Simulation summary

formula & case & functional & remark & electric quadrupole coupling constant C_Q of the ²H nucleus [MHz] & EFG asymmetry parameter η \\
\hline
amorphous-phase InGaZnO$_{4}$ & H atom (of a hydroxyl; nearest O at 0.984 and 1.83 Å; its O has Ga at 1.89 Å (which has 4 O), In at 2.25 Å (6 O)) at interstitial H (charge -1; as a hydroxyl; nearest metals Ga at 2.5 Å, In at 2.7 Å, In at 2.9 Å, In at 2.9 Å and Zn at 3.0 Å) & LAK on r2SCAN geometries & such values missed their lab check, which had only other elements; a learned potential made the glass; it may ionize in a larger cell; metals trap two of the electrons, and in HSE06 such forms are almost never as stable as charge +1; includes a lasting rearrangement of the glass & 0.232 & 0.05 \\